Compound, Space group, Theory, Remark, net spin moment [μB per atom]
cubic BaZrO3, Pm-3m, r2SCAN0, -, 0.0
TmPt, "Pnma, no. 62", r2SCAN, 4f moments left out, 0.0